Calculated properties

HSE06 gives triclinic Au5Ni13Li2 (space group P1, No. 1) (near configuration) (remark: doubtful: it includes the strain energy of another functional's geometry) a pair interaction energy E_int (negative values indicate attraction) of 2.284 eV.
HSE06 gives monoclinic Na6P2SbSe7 (space group Cm, No. 8) (pair arrangement: intermediate) (remark: doubtful: it includes the strain energy of another functional's geometry) a pair interaction energy E_int (negative values indicate attraction) of -0.521 eV.
PET-OMAD-S (machine-learned potential) predicts that triclinic W7Mo2Nb12Hf7C21 (space group P1, No. 1) (near configuration) (remark: doubtful: the cells may differ in a second way, such as a distortion that only some of them made, so their differences needn't come from the stated change) has a pair interaction energy E_int (negative values indicate attraction) of -0.010 eV.
HSE06 predicts that TaIr8Al27 (space group C2/m) (middle pair) (remark: doubtful: it includes the strain energy of another functional's geometry) has a pair interaction energy E_int (negative values indicate attraction) of 0.725 eV.